Computed values

## WTiC2 (tungsten titanium carbide) [Pmm2], neutral W vacancy, periodic cell with 32 atoms
r2SCAN+D3(BJ)-ATM+SOC results
density of states within about 0.4 eV of the Fermi level: 0.573 states/eV per atom

## GeSb2Se2Te2 [Cm], I-on-Te substitution (next to 3 Ge and 3 Sb), site fraction 1/12
MACE-MPA-0 (machine-learned potential) results
remark: doubtful: it includes the strain energy of another functional's geometry
substitution energy: 0.1 eV

## BaCaPd10 intermetallic [Pmmm], neutral interstitial Ba, pure-element reservoirs, 24-atom supercell
PBEsol results
remark: doubtful: two programs disagree under PBEsol
defect formation energy: 1.7 eV

## Fe5Sn7 [I4mm], Al substituting for Sn (site 1 of 3), 1 in 21
PBEsol+DMFT results
largest lasting moment of a d shell in the paramagnet: 1.658 μB
largest instantaneous moment of a d shell: 2.246 μB

## LiSnBr3 [P21/m]
MS-PBEl results
remark: doubtful: it includes the strain energy of another functional's geometry
energy of formation: -1.1 eV/atom

## Sn2SrRbCsS4 [Cm]
PBEsol results
energy of mixing from Cs2SrSn2S4 and Rb2SrSn2S4 in the C2/m structure: 1.655 meV/atom
hole mass (harmonic mean over directions): 0.557 m_e

## Hf3GeO8 [P2]
HSE06 results
median energy of the optical transitions: 11.20 eV

## Ag5Al intermetallic [P-62m], (10-10) slab, film thickness 12.8 Å
PBEsol results
surface energy: 1.2 J/m2

## KMnCl3 [P21/m], (001) surface, 8.0 Å film
r2SCAN results
remark: not the ground state
ionization energy: 5.9 eV

## Ti2ZnSn intermetallic [P4/mmm], Sb-on-Sn substitution, site fraction 1/8
r2SCAN+SOC results
density of states within about 0.4 eV of the Fermi level: 0.694 states/eV per atom

## HfTiTe4 (hafnium titanium telluride) [P-3m1]
HSE06+D3(BJ) results
density of states within about 0.4 eV of the Fermi level: 0.275 states/eV per atom

## Nb5Cu4Si4 (niobium copper silicide) [I4/m], Au-on-Cu substitution, 12.5% Au doping
PBEsol results
density of states within about 0.4 eV of the Fermi level: 0.352 states/eV per atom

## TbCuSb2 (terbium copper antimonide) [P4/nmm]
MACE-MPA-0 (machine-learned potential) results
energy of formation: -0.6 eV/atom

## Pd2AuBi [Fm-3m], (110) surface, 4.6 Å film
HISS results
remark: doubtful
density of states within about 0.2 eV of the Fermi level: 0.445 states/eV per atom

## TaAs2 [I4/mmm], (110) surface, 9.6 Å film
PET-OMat-S (machine-learned potential) results
surface energy: 0.6 J/m2

## Pt3TeSSe4 [P3m1], neutral S vacancy, pure-element reservoirs, 36-atom supercell
HSE06+D3(BJ) results
remark: doubtful: it includes the strain energy of another functional's geometry
defect formation energy: 2.0 eV